Simulation summary

With HSE06 on r²SCAN geometries, we obtain for an O atom (bonded to 1 In and 2 Ga; 3.21 Å from the defect) at interstitial H (charge -1; as H on metal; nearest metals In at 1.9 Å, Zn at 1.9 Å, Zn at 2.5 Å, In at 3.2 Å and In at 3.3 Å) in amorphous InGaZnO₄ quenched at 3 K/ps (remark: such values missed their lab check; a learned potential made the glass; usually not the lowest form at this charge; includes a lasting rearrangement of the glass) a ¹⁷O C_Q of 2.28 MHz.